First-principles data

a-SiO2 slab with 4.1 surface OH per nm², tricarbonyl(trimethylenemethane)ruthenium adsorbed on a full inhibitor layer of 1,3-dimethylimidazol-2-ylidene (bound by IMe + H* → C5H9N2*; 0.7 per nm²), A = 1.45 nm² per cell | rev-vdW-DF2//r²SCAN+rVV10 (remark: not checked against measurements; one patch of a glass that a learned potential made; the slab has a lower form) | molecular adsorption energy (negative if bound) -0.64 eV